{"compound": "ruthenium rhodium gallium germanide RuRhGaGe", "space_group": "F-43m", "method": "r²SCAN", "reflectance at a wavelength of 450 nm [%]": 57, "reflectance at a wavelength of 550 nm [%]": 51, "reflectance at a wavelength of 633 nm [%]": 49, "reflectance at a wavelength of 650 nm [%]": 49}
{"compound": "bismuth titanium tantalum oxide Bi7Ti4TaO21", "space_group": "C2", "method": "r²SCAN", "splitting of the top two valence bands [eV]": 0.00}
{"compound": "C12H8O4", "space_group": "P-1", "method": "r²SCAN+rVV10", "pressure coefficient of the band gap dE_g/dP [meV/GPa]": -139, "calculated band-gap deformation potential dE_g/d ln V [eV]": 2.07, "calculated direct band gap deformation potential ∂Eg,dir/∂ln V [eV]": 1.08, "inverse volume compressibility [GPa]": 14.9}
{"compound": "cesium nickel iodide CsNiI3", "space_group": "P63/mmc", "method": "r²SCAN+U+rVV10", "11 component of the elastic stiffness tensor in Voigt notation [GPa]": 31.9, "12 component of the elastic stiffness tensor in Voigt notation [GPa]": 10.6, "13 component of the elastic stiffness tensor in Voigt notation [GPa]": 6.1, "33 component of the elastic stiffness tensor in Voigt notation [GPa]": 43.2, "44 component of the elastic stiffness tensor in Voigt notation [GPa]": 3.1}